When a Zn atom (bonded to 6 O at 2.03 to 2.38 Å) in InGaZnO4 in the amorphous phase (defect-free, quenched sample 7) is calculated with HSE06 on r2SCAN geometries (remark: such values missed their lab check; a learned potential made the glass), the quadrupole coupling C_Q of ⁶⁷Zn is 21.6 MHz.